DFT results

crystal  case  method  remark  energy of the initial state relative to the neutral dangling bond alone, H2 in the gas and an electron at the conduction edge of Ge [eV]
a Ge dangling bond (backed by two Ge and one O) near the interface of Al2O3 on Ge(001)  0.9 Å into the Ge from interface 1, the upper (001) face of Ge against Al2O3, total charge -1, reaction: Ge-H + H in a bond of the channel → bare Ge + H2  HSE  one path at one site in one model; the reactants have a lower arrangement; not checked against measurements  0.59